[r²SCAN+rVV10] amorphous SiO2 with 4.1 OH per nm², O atom (in C4H10OSi; bonded to C and Si; accepting an H bond from O) of the adsorbed product of the step O-H* + O-Si(nPr)(OMe)2* → (O)2Si(nPr)(OMe)* + MeOH (earlier: Si(nPr)(OMe)3 binds at O-H and loses OMe as MeOH), coverage 0.69 per nm² (remark: one small patch, and a learned potential made the glass; the surface is metastable, as it has a lower form; the product may have lower forms): bond length O-C = 1.44 Å, bond length O-Si = 1.63 Å, hydrogen-bond length from H to its acceptor (accepted from O) = 2.00 Å, height above the adsorbate-free surface's top heavy atom = 0.7 Å